* the reaction MoH(cyclo[CCHCHCHCH])(CO)3* → MoH(CO)3* + cyclo[CCHCHCHCH]* on Mo(110): r2SCAN+rVV10//rev-vdW-DF2 (remark: this method puts whole depositions too far uphill) reaction energy at infinite separation of the adsorbed species -0.67 eV
* cyclo[C(CH(CH2)2)CCHC(CH3)(O)CCH]_ad + O_ad → cyclo[C(CH(CH)(CH2))CCHC(CH3)(O)CCH]_ad + OH_ad on the (10-15) surface of Ru: optB88-vdW//rev-vdW-DF2 (remark: not checked against measurements) reaction energy at infinite separation of the adsorbed species 0.01 eV